Simulation summary

Within GGA-PBE, the neutral Pt vacancy (V_Pt) in Sr₂PtAgAs₂ in P6̄m2 (vs. pure elements, 24 atoms/cell) (remark: doubtful: it includes the strain energy of another functional's geometry) is found to have a defect formation energy of 0.92 eV. the reidite-type HfSiO₄ (001) surface (film thickness 5.3 Å) was studied in GGA-PBE, where its mean NN distance equals 1.739 angstrom, its film thickness t from the outermost nuclear positions equals 4.297 angstrom and its shortest interatomic distance equals 1.669 angstrom. the Ga₂InN₃ (101̄0) surface in P3̄m1 (film thickness 10.7 Å) was studied in revPBE, where its workfunction equals 3.18 eV. As measured, Mg0.5Zn0.5O (alloy) has a band gap of 4.5 eV (film, metastable solid solution). Ag replacing Mg (Ag_Mg) (site 2 of 2) in ordered Mg₀.₅Zn₀.₅O in P3m1 (1 in every 8 substituted) was studied in GGA-PBEsol, where its calculated width of the largest electronic gap close to EF equals 1.166 eV and its calculated energy of the lowest unoccupied state relative to the highest occupied state equals 0.000 eV. Within LDA, Ga substituting for Si in β-cristobalite SiO2 in I-42d (under +1% of biaxial strain in the (001) plane, 1 in 8) is found to have a total magnetic moment per cell of 1 Bohr magnetons and a highest spin moment of any atom of 0.122 Bohr magnetons. Within HSE03, ordered In₀.₆Al₀.₄As in R3m is found to have a calculated band gap of 0.85 eV. In experiments on ZrS2 (hexagonal, P-3m1), the formation enthalpy is -577.4 kJ/mol (298 K). Within optB88-vdW, ZrS2 in Pca21 (remark: doubtful: it includes the strain energy of another functional's geometry) is found to have a ΔHf of -1.75 eV atom⁻¹. Bi replacing Rh (Bi_Rh) in RhPtO₄ in Cmmm (1 in every 4 substituted) was studied in RPBE, where its density of electronic states g(E) within roughly 0.4 eV on either side of the Fermi level equals 0.469 states/eV per atom.